First-principles data

| compound | space group | system | functional | remark | result |
|---|---|---|---|---|---|
| Ruddlesden-Popper strontium orthotitanate | I4/mmm, tetragonal | +2% uniaxial strain along [100], other dimensions held | LDA | - | E_strain 4.235 meV atom⁻¹; applied uniaxial stress (σ > 0 for tension) 5.331 GPa |
| Co3NiSi8 | C2/m | -1% uniaxial strain along [100] | PET-OMat-S (machine-learned potential) | - | E_strain 0.778 meV atom⁻¹; applied uniaxial stress (σ > 0 for tension) -1.962 GPa |
| trigonal FePtNi | P3m1, trigonal | -1% biaxial strain in the (0001) plane | PET-OMat-S (machine-learned potential) | - | E_strain 3.454 meV atom⁻¹; mean biaxial stress (tension positive) -4.353 GPa |
| ZrSi2-type hafnium digermanide | - | +4.5% shear strain between [010] and [001] | SevenNet-0 (machine-learned potential) | - | E_strain 3.769 meV atom⁻¹; shear stress component 1.590 GPa |
| PtNi3Si4 | Pm | +0.5% biaxial strain in the (001) plane | PET-MAD-S 1.6 (machine-learned potential) | - | E_strain 0.534 meV atom⁻¹; mean biaxial stress (tension positive) 1.300 GPa |
| Ga2InN3 | P-3m1 | -2% uniaxial strain along [11-20] | PET-OMat-S+D3(BJ) (machine-learned potential) | - | E_strain 4.127 meV atom⁻¹; applied uniaxial stress (σ > 0 for tension) -6.243 GPa |
| cuprite (cuprous oxide) | - | +3% uniaxial strain along [111] | PBEsol | - | E_strain 0.219 meV atom⁻¹; applied uniaxial stress (σ > 0 for tension) 0.136 GPa |
| trigonal Ga₂AlP₃ | P3m1, trigonal | -1% biaxial strain in the (0001) plane | GFN1-xTB (tight binding) | - | E_strain 2.121 meV atom⁻¹; mean biaxial stress (tension positive) -1.588 GPa |
| orthorhombic MgAl₃ | Cmmm, orthorhombic | -1.5% biaxial strain in the (001) plane | PBE+D4 | doubtful | E_strain 3.147 meV atom⁻¹ |
| Se | P3121 | -2% biaxial strain in the (0001) plane | LDA | - | E_strain 3.108 meV atom⁻¹; mean biaxial stress (tension positive) -1.027 GPa |
| orthorhombic hafnium oxide | Pca2₁, orthorhombic | -2.4% uniaxial strain along [010], other dimensions held | PBEsol | - | E_strain 8.030 meV atom⁻¹; applied uniaxial stress (σ > 0 for tension) -9.844 GPa |
| monoclinic AlCu | P2₁/m, monoclinic | +2% biaxial strain in the (010) plane, other dimensions held | PET-MAD-S 1.6 (machine-learned potential) | - | E_strain 7.587 meV atom⁻¹; mean biaxial stress (tension positive) 4.310 GPa |
| trigonal ordered Ge₀.₂₅Si₀.₇₅O₂ | P3, trigonal | -1.2% biaxial strain in the (0001) plane | PET-OMAD-S (machine-learned potential) | - | E_strain 0.897 meV atom⁻¹; mean biaxial stress (tension positive) -0.755 GPa |
| orthorhombic MnCoPtNi | Pmmm, orthorhombic | +3% biaxial strain in the (001) plane | PET-OMat-S (machine-learned potential) | - | E_strain 14.69 meV atom⁻¹; mean biaxial stress (tension positive) 5.884 GPa |
| tetragonal Fe₄Co₃Ni | P4/mmm, tetragonal | +1.5% uniaxial strain along [110] | MACE-MPA-0 (machine-learned potential) | - | E_strain 0.946 meV atom⁻¹; applied uniaxial stress (σ > 0 for tension) 1.693 GPa |
| InGaAl2O6 | R3 | -1.2% biaxial strain in the (0001) plane | LDA | - | E_strain 4.734 meV atom⁻¹; mean biaxial stress (tension positive) -6.449 GPa |
| cubic palladium | Fm-3m, cubic | +0.5% uniaxial strain along [111] | GFN1-xTB (tight binding) | - | E_strain 0.076 meV atom⁻¹; applied uniaxial stress (σ > 0 for tension) 0.321 GPa |
| NbAs | I41md | +3% biaxial strain in the (100) plane, other dimensions held | PET-OMat-S (machine-learned potential) | - | E_strain 31.58 meV atom⁻¹; mean biaxial stress (tension positive) 8.859 GPa |
| cubic TaMnCoAl | F-43m, cubic | +1.5% uniaxial strain along [110], other dimensions held | PBE | - | E_strain 3.295 meV atom⁻¹; applied uniaxial stress (σ > 0 for tension) 5.433 GPa |
| InGaN2 | P-4m2 | -2% uniaxial strain along [100] | PBEsol | - | E_strain 3.610 meV atom⁻¹; applied uniaxial stress (σ > 0 for tension) -4.247 GPa |
| trigonal Cu₃Se₂Te | P3m1, trigonal | +1% biaxial strain in the (0001) plane | PET-OMAD-S (machine-learned potential) | - | E_strain 1.530 meV atom⁻¹; mean biaxial stress (tension positive) 1.213 GPa |
| HfSSe | P3m1 | +2% biaxial strain in the (0001) plane, other dimensions held | PBE+D3(BJ) | - | E_strain 8.417 meV atom⁻¹; mean biaxial stress (tension positive) 2.925 GPa |
| Al3V3N8 | R-3m | -1.5% biaxial strain in the (0001) plane | PET-MAD-S 1.6+D3(BJ) (machine-learned potential) | - | E_strain 5.846 meV atom⁻¹; mean biaxial stress (tension positive) -6.622 GPa |
| RuCo | Pm | -0.75% biaxial strain in the (001) plane | SevenNet-l3i5 (machine-learned potential) | - | E_strain 1.859 meV atom⁻¹; mean biaxial stress (tension positive) -3.300 GPa |
| monoclinic ordered In₀.₂₅Ga₀.₇₅N | Cm, monoclinic | +3% biaxial strain in the (100) plane | GFN1-xTB (tight binding) | - | E_strain 13.73 meV atom⁻¹; mean biaxial stress (tension positive) 5.036 GPa |
| tetragonal NdZnSbO | P4/nmm, tetragonal | +1.5% biaxial strain in the (001) plane | MACE-MPA-0 (machine-learned potential) | - | E_strain 3.634 meV atom⁻¹; mean biaxial stress (tension positive) 1.780 GPa |
| tetragonal PZT 50/50 | P4mm, tetragonal | +1.2% biaxial strain in the (110) plane | PET-MAD-S 1.6 (machine-learned potential) | - | E_strain 2.388 meV atom⁻¹; mean biaxial stress (tension positive) 2.303 GPa |
| BaSrTi2O6 | P4mm | -1.5% biaxial strain in the (001) plane | PBEsol | - | E_strain 5.769 meV atom⁻¹; mean biaxial stress (tension positive) -4.930 GPa |
| trigonal MoSSe | P3m1, trigonal | -1.5% biaxial strain in the (0001) plane | PBE+D3(BJ) | - | E_strain 7.129 meV atom⁻¹; mean biaxial stress (tension positive) -3.985 GPa |
| trigonal ZrMoCN | P3m1, trigonal | -3% uniaxial strain along [0001] | LDA | doubtful | E_strain 9.993 meV atom⁻¹ |
| WZ gallium arsenide | - | +3.6% uniaxial strain along [0001] | Tersoff (force field) | - | E_strain 8.970 meV atom⁻¹; applied uniaxial stress (σ > 0 for tension) 3.565 GPa |
| orthorhombic Ru₅Si₃ | Pbam, orthorhombic | +2.4% uniaxial strain along [001] | PET-OMat-S (machine-learned potential) | - | E_strain 6.287 meV atom⁻¹; applied uniaxial stress (σ > 0 for tension) 6.432 GPa |